First-principles data

gaseous WCl4Br, name: bromotetrachlorotungsten by ωB97X-D3(BJ) -> maximum Cl-W-Cl angle 179 °
Pca2_1 ZrO₂:(La,Ga) with 3.12% La and 3.12% Ga on the cation sublattice and 1.56% charge-compensating V_O on the O sublattice, at zero stress, single quasirandom Zr₃₀LaGaO₆₃ supercell without domain walls, tensor axes: 1 long axis, 3 along P (P = 0 in fluorite) by HSE06 (remark: not checked against measurements) -> piezoelectric strain constant d33 -1.9 pm/V, piezoelectric strain constant d31 -3.6 pm/V, piezoelectric strain constant d32 -3.5 pm/V, piezoelectric strain constant d15 -3.5 pm/V, piezoelectric strain constant d24 6.3 pm/V, film piezoelectric modulus d33,f under substrate clamping, along c -3.96 pm/V
gas-phase ion-pair formation e⁻ + GeMe3(Me-amd) → GeMe3⁺ + Me-amd⁻ + e⁻, Me-amd: N,N'-dimethylacetamidinato by ωB97M-V//ωB97X-D3(BJ) (remark: not checked against measurements) -> thermochemical onset at 0 K 7.95 eV
Chevrel-phase Mo₆NaSe₈, r2SCAN-relaxed structure by PBEsol + Boltzmann transport with a constant relaxation time (remark: the same calculation in r2SCAN missed its lab check on Hall coefficients for a constant mean free path) -> low-field ordinary Hall constant at 295 K for a field applied along the a direction (positive if hole-like) 2.69 ×10⁻¹⁰ m³/C, low-field ordinary R_H (295 K, H ∥ c) -0.257 ×10⁻¹⁰ m³/C, 295 K ordinary Hall coeff. (low field, avg. over directions, − for electrons, + for holes) 1.71 ×10⁻¹⁰ m³/C
amorphous In-Ga-Zn-O (In:Ga:Zn = 1:2:1), Ga atom (with a share of the trapped electrons; neighbours O at 1.86, 1.87 and 1.87 Å; nearest metal Ga at 2.58 Å; 1.6 Å from the defect) at an O vacancy (charge 0; the missing O was bonded to 2 Ga and 1 Zn; nearest metals Ga at 1.5 Å, Ga at 1.6 Å, Zn at 2.1 Å, Zn at 3.4 Å and Ga at 3.5 Å) by LAK on r²SCAN geometries (remark: such values missed their lab check; a learned potential made the glass) -> NQCC C_Q for Ga-71 6.7 MHz, quadrupole asymmetry parameter η 0.06
gaseous W(CO)(NH3)⁻, quartet, anion of: ammine(carbonyl)tungsten by B2GP-PLYP-D3(BJ)//ωB97X-D3(BJ) (remark: the doublet is spin-contaminated, so the true gap may differ much) -> relative electronic energy of the doublet state (quartet = 0) 0.03 eV
the reaction AlCl* → Al* + Cl* on Al-terminated Al3Ta(110) by rev-vdW-DF2 (remark: the saddle is mainly another motion than the bond's breaking) -> Al-Cl separation at the saddle point for the dissociating bond 2.26 Å, imaginary frequency of the transition state (magnitude, rigid slab) 50 cm⁻¹, total net Bader charge of the adsorbed species in the TS geometry -0.33 e, zero-point energy contribution to the forward activation barrier -0.02 eV
D022 Al₃Hf, (100) surface orientation, in-plane transport direction orthogonal to [010], no grain boundaries, purely diffuse surface scattering, D0_22-ordered tetragonal phase by r²SCAN + a Boltzmann size-effect model (remark: not checked against measurements; its bulk resistivity comes from a calculation that missed its lab check) -> film resistivity ρ at t = 5 nm, T = 295 K 24.1 micro-ohm cm, film resistivity ρ at t = 10 nm, T = 295 K 17.5 micro-ohm cm, film resistivity ρ at t = 20 nm, T = 295 K 13.8 micro-ohm cm
orthorhombic NbRhSi (Pnma, No. 62), at the r2SCAN equilibrium geometry, lattice constants ordered b < a < c by r²SCAN + Boltzmann transport with a constant mean free path (remark: this method missed its lab check; the mean Hall coefficient's sign depends on the scattering that is assumed; the bands' parts of the mean Hall coefficient nearly cancel, so unequal scattering could change even its sign) -> low-field ordinary Hall constant at 295 K for a field applied along the a direction (positive if hole-like) 7.14 ×10⁻¹⁰ m³/C, ordinary R_H at 295 K (H ∥ b, low-field limit, negative if electron-like) 8.65 ×10⁻¹⁰ m³/C, low-field ordinary R_H (295 K, H ∥ c) -5.36 ×10⁻¹⁰ m³/C, 295 K ordinary Hall coeff. (low field, avg. over directions, − for electrons, + for holes) 3.48 ×10⁻¹⁰ m³/C
F-43m GaAs with [Ge_Ga] = 1.4×10²¹ cm⁻³ (6.25% of Ga sites), periodically doped with neutral impurities, r2SCAN cell parameters from before doping, excluding SOC by TASK on r²SCAN geometries (remark: the same calculation in HSE06 missed its lab check) -> calculated dopant-induced band-gap change ΔE_g between host-derived band edges -0.270 eV
substitutional nitrogen impurity (N_O) in amorphous In-Ga-Zn-O of composition In:Ga:Zn = 2:1:1, original O-site coordination: 1 Zn + 3 In at 1.97, 2.16, 2.18 and 2.26 Å, respectively by HSE06 (relaxed in HSE06) (remark: a learned potential made the glass; not checked against measurements, and a related check on crystals missed; one site in one model) -> (+1/0) thermodynamic transition level below the conduction band edge 1.03 eV, (0/-1) thermodynamic transition level below the conduction band edge 0.99 eV, (+1/-1) thermodynamic transition level above the valence band edge 1.45 eV, (+1/0) thermodynamic transition level above the valence band edge 1.43 eV, (0/-1) thermodynamic transition level above the valence band edge 1.47 eV
atomic C adlayer on Si-terminated CoSi₂(111), A = 1.12 nm² by RPBE//rev-vdW-DF2 (remark: not checked against measurements; the surface itself rearranges; at best metastable in rev-vdW-DF2; may be far too high, as forms that rebuild the surface were set aside) -> mean formation energy per adsorbate at 11.7 per nm², against CH₄(g) and H₂(g) 2.84 eV